Calculated properties

Ge2SSe [No. 11], ultrathin sheet, layer count 3 by rev-vdW-DF2 (remark: doubtful) -> hole effective mass (harmonic mean over directions) 0.695 m₀
CdO2Zn [No. 156], F atom occupying an O lattice site (next to 4 Zn), 1/16 substitution by PBEsol+D3 (remark: doubtful: it includes the strain energy of another functional's geometry) -> ΔE_sub -0.69 eV
MoSe7TeW3 [No. 6] by optB86b-vdW (remark: doubtful: it includes the strain energy of another functional's geometry) -> E_form -0.44 eV per atom
HfZrCN [R3m], (11-20) surface, 9.7 Å film by PBEsol -> work function Φ 3.28 eV